Computed values

Q: What does hybrid DFT (HSE06) give for KSnO(PO4) in Pna21?
A: The calculated least direct gap is 5.19 eV, the calculated band gap with spin-orbit coupling is 5.19 eV and the calculated least direct gap with spin-orbit coupling is 5.19 eV.

Task: estimate the DFT (r2SCAN) result for Sc4Rh3Pt in R-3m.
Answer: states at Fermi level with spin-orbit coupling 0.54 per eV per atom and cohesive energy with spin-orbit coupling 5.73 eV/atom

Task: estimate the r2SCAN+U result for Ca2MnNbO6 in P2_1/c.
Answer: distance to the next valence band of its spin 0.00 eV

Q: What does r2SCAN+U give for Sr3YMn2O8 in Amm2?
A: The nearest neighbours (Mn–O) is 1.91 Å, the nearest neighbours (Y–O) is 2.30 Å and the nearest neighbours (Sr–O) is 2.39 Å.

Task: estimate the DFT (r2SCAN) result for HfTi6Mn2 in C2/m.
Answer: states at Fermi level with spin-orbit coupling 0.85 per eV per atom and cohesive energy with spin-orbit coupling 4.53 eV/atom

Q: What does DFT (r2SCAN) give for Y6GaSe2S3 in C2/m?
A: The volume is 22.9 Å³ per atom.

Q: What does DFT (r2SCAN) give for ordered Ba0.5Sr0.5MgGe in P4mm?
A: The states at the Fermi level per eV per atom of its element (Ba 5d) is 0.064, the states at the Fermi level per eV per atom of its element (Sr 4d) is 0.040, the states at the Fermi level per eV per atom of its element (Ge 4s) is 0.00 and the states at the Fermi level per eV per atom of its element (Ge 4p) is 0.090.

Task: estimate the DFT (r2SCAN) result for Mn3Pt12Au in P4/mmm.
Answer: states at the Fermi level 0.77 per eV per atom

Task: estimate the DFT (r2SCAN) result for Sc4GeSiN2 in P-6m2.
Answer: width of hyperbolic range 0.00 eV and mean interband ε2 from 800 to 2500 nm 26

Q: What does DFT (r2SCAN) give for Na2MgCuH5 in Cmc2_1?
A: The formation energy is -0.21 eV per atom.

Q: What does DFT (r2SCAN) give for CaY5S6 in C2/m?
A: The interband ε2 (3 eV) is 0.95 and the interband ε2 (5 eV) is 3.2.

Task: estimate the r2SCAN+rVV10 result for Cs5Rb2OCl in Cmc2_1.
Answer: states at the Fermi level 0.53 per eV per atom